1. monoclinic ZrO2 (P21/c), Ga on Zr's site next to a vacancy of O, charge +2, spin 1/2, on the O site with 3 Zr at a mean 2.09 Å, about C1 symmetry, nucleus: Zr with 7 O at 2.03 to 2.68 Å, 2.68 Å from the atom with the most spin: r²SCAN on HSE06 geometries quadrupole coupling eQVzz/h of ⁹¹Zr -66.0 MHz, net spin on the atom (in its Voronoi cell) -0.005 electrons